DFT results

formula; case; method; remark; excess specific resistance relative to the clean boundary [fΩ m²]; specific resistance (resistance × area) [fΩ m²]; mean electron reflection probability [%]; Landauer conductance per unit cross-sectional area [×10¹⁵ S/m²]
S-doped Σ9 (114)[1-10] symmetric tilt grain boundary in fcc Ir; interstitial, 0.8 solute atoms per nm²; PBEsol + Landauer transport; "the same calculation in r2SCAN missed its lab check on pure metals' clean boundaries; a lower structure may exist; may not be converged"; 0.029; 0.572; 54.1; 0.9462
H at the Σ7(321)[-111] symmetric tilt GB in bcc W; interstitial, 5.32 solute atoms per nm²; LAK + Landauer transport; "the same calculation in r2SCAN missed its lab check on pure metals' clean boundaries; may not be converged"; -0.040; 1.33; 49.2; 0.3687
P substitutionals on Si sites at the (101) TB in C54 TiSi2; 1.24 solute atoms per nm², with a the shortest axis and c the longest; r²SCAN + Landauer transport; "this method missed its lab check on pure metals' clean boundaries; the solute hardly binds there; the solute's site lies off the boundary plane; may not be converged"; 0.104; 1.09; 41.1; 0.3789
Ni-decorated Σ7(321)/[-111] STGB in fcc-Rh; substituting for Rh, 3.7 solute atoms per nm²; r²SCAN + Landauer transport; "this method missed its lab check on pure metals' clean boundaries; what a magnetic solute adds depends strongly on the functional; the functionals differ on the solute's moment; may not be converged"; -0.043; 0.461; 51.6; 1.119